DFT results

With DFT-PBEsol, we obtain for tetragonal O5 Pd2 Y2 (P42/m) a formation energy per atom of -2.26 eV atom⁻¹.